| Formula | Space group | System | Method | Remark | Solution energy referenced to the solute chemical potential at saturation [eV] | Solute relaxation volume [Å³ per solute atom] |
|---|---|---|---|---|---|---|
| tetragonal tungsten silicide | I4/mmm | isolated Se solute atom | r2SCAN | it replaces Si | 3.15 | 4.7 |
| hexagonal yttrium disilicide | P6/mmm | isolated Ba solute atom | r2SCAN | it replaces Y | 0.89 | 16.1 |
| cubic Ir3Ge7 | Im-3m | isolated P solute atom | r2SCAN | it replaces Ge | 1.13 | -0.9 |
| tetragonal diplatinum silicide | - | isolated Ga solute atom | r2SCAN | it replaces Si | -0.02 | 2.7 |
| WC-type molybdenum mononitride | - | dilute Sr substituting for Mo (SrMo) | r2SCAN | - | 2.81 | 10.2 |
| V3GeN | Cmcm | dilute Cu solute | r2SCAN | it replaces Ge | 0.56 | -2.0 |
| tetragonal NbSiAs | P4/nmm | isolated Sb solute atom | r2SCAN | it replaces As | 0.27 | 6.3 |
| cubic Cu6YO8 | Fm-3m | isolated Ti solute atom | r2SCAN | it replaces Y | 0.99 | -11.2 |
| rock salt scandium monosulphide | - | isolated Si solute atom | r2SCAN | it replaces S | 0.05 | 6.5 |
| tetragonal MoTaN | P4/nmm | isolated Al solute atom | r2SCAN | it replaces Ta | 1.65 | -2.9 |
| FeB-type titanium monosilicide | Pnma | isolated Ba solute atom | r2SCAN | it replaces Ti | 6.20 | 25.9 |
| hexagonal Ru3Co | P-6m2 | isolated S solute atom | r2SCAN | it replaces Co | 1.50 | 3.4 |